gaseous vtms (10 Pa in 100 Pa of N2, vtms: vinyltrimethylsilane, SiC5H12) was studied in unimolecular rate theory on r2SCAN-D4//PBE0-D3(BJ) (remark: the same calculation in ωB97M-V missed its lab check on main-group rates; faster routes may be missing), where its log10 of an upper bound on the total one-step unimolecular decomposition rate in s⁻¹ (100 °C) equals -29.2, its log10 of an upper bound on the total one-step unimolecular decomposition rate in s⁻¹ (200 °C) equals -19.1, its log10 of an upper bound on the total one-step unimolecular decomposition rate in s⁻¹ (300 °C) equals -12.5, its log10 of an upper bound on the total one-step unimolecular decomposition rate in s⁻¹ (400 °C) equals -7.8 and its temperature at which an upper bound on the total one-step unimolecular decomposition rate reaches 0.01 s⁻¹ equals 590 °C.

Within unimolecular rate theory on r2SCAN-D4//PBE0-D3(BJ), gaseous AlFI2 (10 Pa mixed with 100 Pa of N2) (remark: the same calculation in ωB97M-V missed its lab check on main-group rates) is found to have a log10 of an upper bound on the total one-step unimolecular decomposition rate in s⁻¹ (100 °C) of -30.7, a log10 of an upper bound on the total one-step unimolecular decomposition rate in s⁻¹ (200 °C) of -21.6, a log10 of an upper bound on the total one-step unimolecular decomposition rate in s⁻¹ (300 °C) of -15.8 and a log10 of an upper bound on the total one-step unimolecular decomposition rate in s⁻¹ (400 °C) of -11.8.

Within unimolecular rate theory on ωB97M(2)//PBE0-D3(BJ), gaseous SiBr2Cl2 (10 Pa mixed with 100 Pa of N2) (remark: the same calculation in ωB97M-V missed its lab check on main-group rates) is found to have a log10 of an upper bound on the total one-step unimolecular decomposition rate in s⁻¹ (100 °C) of -36.1, a log10 of an upper bound on the total one-step unimolecular decomposition rate in s⁻¹ (200 °C) of -25.2, a log10 of an upper bound on the total one-step unimolecular decomposition rate in s⁻¹ (300 °C) of -18.3 and a log10 of an upper bound on the total one-step unimolecular decomposition rate in s⁻¹ (400 °C) of -13.5.

Within unimolecular rate theory on ωB97M-V//PBE0-D3(BJ), gaseous CHCCHCHCCH (10 Pa mixed with 100 Pa of N2) (remark: this method missed its lab check on main-group rates; faster routes may be missing) is found to have a log10 of an upper bound on the total one-step unimolecular decomposition rate in s⁻¹ (100 °C) of -42.3, a log10 of an upper bound on the total one-step unimolecular decomposition rate in s⁻¹ (200 °C) of -29.6, a log10 of an upper bound on the total one-step unimolecular decomposition rate in s⁻¹ (300 °C) of -21.3 and a log10 of an upper bound on the total one-step unimolecular decomposition rate in s⁻¹ (400 °C) of -15.5.